DFT results

We ran DFT (PBE) on AlAs3Ga2 in Imm2, no. 44 (uniaxial strain ε = +1.6% along [010]) and found that its electron effective mass is 0.04 m_e.